Crystal & Symmetry & Functional & Theoretical Eg^dir [eV] & Theoretical band gap with SOC [eV] & Theoretical direct band gap with SOC [eV] \\
\hline
Cs8Sb2Se & Immm & DFT-HSE06 & 1.33 & 1.02 & 1.24 \\